DFT results

According to r²SCAN, an ultrathin sheet of ZrNCl (+1.5% in-plane uniaxial strain perpendicular to the shortest lattice vector, other dimensions fixed) has a lowest optical phonon at the zone centre (negative if imaginary) of 121.6 cm⁻¹.
At the MACE-MPA-0+D3(BJ) (machine-learned potential) level, trigonal InYO₃ [P3m1, no. 156] shows a lowest optical phonon at the zone centre (negative if imaginary) of 111.0 cm⁻¹.
At the GGA-PBE level, AlB2-type ZrB₂ ((0001)-plane biaxial strain: -1.2%) shows a lowest optical phonon at the zone centre (negative if imaginary) of 455.9 cm⁻¹.
At the GGA-PBE level, HgZnSeTe [R3m] shows a lowest optical phonon at the zone centre (negative if imaginary) of 29.62 cm⁻¹.
At the GGA-PBEsol level, rhombohedral InBPSb [R3m, no. 160] (under 1.5 GPa pressure) shows a lowest optical phonon at the zone centre (negative if imaginary) of 60.64 cm⁻¹.
At the GGA-PBE level, cubic Ca₂TiPbO₆ [Fm-3m, no. 225] shows a lowest optical phonon at the zone centre (negative if imaginary) of -233.3 cm⁻¹ and a mean electronic relative permittivity of 5.588.
At the AM05 level, rhombohedral SrLa [R-3m, no. 166] shows a lowest optical phonon at the zone centre (negative if imaginary) of 48.99 cm⁻¹.
According to PET-OMat-S+D3(BJ) (machine-learned potential), trigonal CaMg₂As₂ [P-3m1, no. 164] ((0001)-plane biaxial strain: +0.8%) has a lowest optical phonon at the zone centre (negative if imaginary) of 111.5 cm⁻¹.
According to GGA-PBEsol, trigonal ordered AlAs₀.₅Sb₀.₅ [P3m1, no. 156] has a lowest optical phonon at the zone centre (negative if imaginary) of 52.58 cm⁻¹.
According to SevenNet-0 (machine-learned potential), monoclinic Hf₂Ti₃TaN₆ [Cm, no. 8] has a lowest optical phonon at the zone centre (negative if imaginary) of 73.40 cm⁻¹.
At the SevenNet-l3i5 (machine-learned potential) level, Sb4PO4Cl [C2/m] shows a lowest optical phonon at the zone centre (negative if imaginary) of -34.67 cm⁻¹.
At the SevenNet-0 (machine-learned potential) level, GeBiSbSe4 [I-4m2] shows a lowest optical phonon at the zone centre (negative if imaginary) of -103.9 cm⁻¹.
According to GGA-PBE, an ultrathin sheet of HfTe₂ has a lowest optical phonon at the zone centre (negative if imaginary) of 87.34 cm⁻¹.
At the MACE-MPA-0 (machine-learned potential) level, CeRhZn2In3 [P-4m2] shows a lowest optical phonon at the zone centre (negative if imaginary) of 64.03 cm⁻¹.
According to GGA-PBEsol, BaSbCl [Cc] (+0.5% uniaxial strain along [010]) has a lowest optical phonon at the zone centre (negative if imaginary) of 30.23 cm⁻¹.
As measured, unstrained NaBF4 (orthorhombic, Cmcm) has a refractive index of 1.3012 (at 589 nm, middle principal value). According to r²SCAN, orthorhombic NaBF₄ ([010], [001] shear strain component = +3.6%) has a lowest optical phonon at the zone centre (negative if imaginary) of 39.86 cm⁻¹, a mean electronic relative permittivity of 1.757 and a long-wavelength refractive index (mean over directions) of 1.325.
According to MACE-MPA-0 (machine-learned potential), monoclinic Cu₄SiCO₆ [C2, no. 5] has a lowest optical phonon at the zone centre (negative if imaginary) of 56.40 cm⁻¹.
At the GGA-PBE level, AuCuSn2 [P-3m1] shows a lowest optical phonon at the zone centre (negative if imaginary) of 85.60 cm⁻¹.
According to GGA-PBEsol, rhombohedral Ga₂SbBi [R3m, no. 160] (same cell size and shape as Al₂SbBi) has a lowest optical phonon at the zone centre (negative if imaginary) of 35.07 cm⁻¹.
According to GGA-PBE, an ultrathin sheet of TaS₂ (under an in-plane biaxial strain of -1.2%) has a lowest optical phonon at the zone centre (negative if imaginary) of 223.9 cm⁻¹.
According to MACE-MPA-0 (machine-learned potential), rhombohedral CdAuAlS₄ [R3m, no. 160] (remark: doubtful: it relaxed to a cell whose proportions differ from the given one's by over 8%) has a lowest optical phonon at the zone centre (negative if imaginary) of 31.50 cm⁻¹.
According to r2SCAN+D3(BJ)-ATM, rhombohedral TiSiC₂ [R3m, no. 160] (-0.8% uniaxial deformation along [0001]) has a lowest optical phonon at the zone centre (negative if imaginary) of 180.9 cm⁻¹.
According to WC, marcasite-type FeSe₂ [Pnnm, no. 58] ((010)-plane biaxial strain: +1%) has a lowest optical phonon at the zone centre (negative if imaginary) of 142.9 cm⁻¹.
At the GGA-PBE level, monoclinic TaTiMo₂ [P2/m, no. 10] shows a lowest optical phonon at the zone centre (negative if imaginary) of 134.5 cm⁻¹.